[N12] V5Ni (Cmmm, #65), at 4.5 GPa: density of states N(E) averaged over approximately EF ± 0.2 eV = 1.249 states/eV per atom
[PBEsol] ordered Zr3Mo0.5W1.5 (Amm2, #38): density of states N(E) averaged over approximately EF ± 0.2 eV = 1.520 states/eV per atom, polycrystalline shear modulus in the Voigt-Reuss-Hill approximation = 28.26 GPa, VRH-averaged elastic modulus E = 79.17 GPa, Poisson's ratio (Voigt–Reuss–Hill average) = 0.401, longitudinal sound velocity vl (polycrystalline) = 4.045 km/s, speed of sound (shear waves, polycrystal) = 1.647 km/s